Calculated properties

HSE06 gives a neutral Se interstitial in Cs2MnSe2 (space group Ibam) (30-atom cell, from the pure elements) (remark: not the ground state; doubtful: it includes the strain energy of another functional's geometry) an E_f of 0.47 eV. HSE06 predicts that Zr_Co[0] in Cu3CoZr4 (space group Pmm2, orthorhombic) (32-atom cell, from the pure elements) (remark: doubtful: it includes the strain energy of another functional's geometry) has an E_f of 1.39 eV. LDA gives v_Ga[0] (site 2 of 4) in ordered GaSe0.75S0.25 (space group Pmc2_1, orthorhombic) (32-atom cell, from the pure elements) (remark: doubtful: it includes the strain energy of another functional's geometry) an E_f of 2.35 eV. r2SCAN predicts that Y_Bi[0] in Bi3Y4 (space group I-43d, cubic) (28-atom cell, Y-rich) has an E_f of 1.62 eV.